Calculations on the (010) surface plane of orthorhombic Ni2TaTiSi2 [Amm2, orthorhombic] (5.9 Å film) with DFT-HSE06 yield a density of states within about 0.2 eV of the Fermi level of 0.476 states/eV per atom.

With DFT-r2SCAN, we obtain for tetragonal Pd5YTe [P4/mmm, tetragonal] a density of states within about 0.4 eV of the Fermi level of 0.349 states/eV per atom.

With vdW-DF-C09, we obtain for monoclinic Ti2AgLi3Cs4Te8 [C2, monoclinic] (remark: doubtful: it includes the strain energy of another functional's geometry) an energy of mixing from Cs2Li2TiTe4 and Cs2Ag2TiTe4 in the C222 structure of 0.504 meV/atom.

Calculations on a vanadium atom occupying an aluminum lattice site in FeSi-type AlPt (1 in 32) with DFT-PBEsol yield a density of states within about 0.4 eV of the Fermi level of 0.203 states/eV per atom.

Calculations on the (010) surface of Cu2SiS3 [Imm2] (10.8 Å film) with MS0 yield an ionization energy of 4.66 eV.

Calculations on the Ag_Rh defect (12-fold site) in tetragonal Rh3YP [I4mm, tetragonal] (1 in 15) with DFT-HSE06 yield a density of states within about 0.4 eV of the Fermi level of 0.300 states/eV per atom.

Calculations on the (100) surface plane of orthorhombic Na4KI5 [Immm, orthorhombic] (9.2 Å film) with WC yield an ionization energy of 5.60 eV.

With TASK, we obtain for the Te_Cr defect in C40 chromium disilicide (1 in 9) a calculated gap between filled and empty levels of 0.029 eV.

Calculations on the (11-20) surface plane of trigonal NiCo3Rh2 [P3m1, trigonal] (6.4 Å film) with vdW-DF-cx yield a work function of 4.29 eV.

Calculations on the (010) surface plane of monoclinic NiNbHfSi2 [C2/m, monoclinic] (3.8 Å film) with DFT-HSE06 yield a work function of 4.28 eV.

Calculations on the (100) surface plane of tetragonal HfGeS [P4/nmm, tetragonal] (9.0 Å film) with DFT-PBEsol yield a mean distance to the nearest neighbour of 2.584 Å, a distance between the film's outermost nuclei of 7.637 Å and a shortest distance between two atoms of 2.519 Å.

With DFT-r2SCAN, we obtain for NbW3Co3NiGe4 [Pm] a density of 12.08 g/cm³, a mean distance to the nearest neighbour of 2.410 Å, a lattice constant a of 6.198 Å, a lattice constant b of 3.645 Å, a lattice constant c of 7.122 Å and a β of the conventional cell of 90.90 °.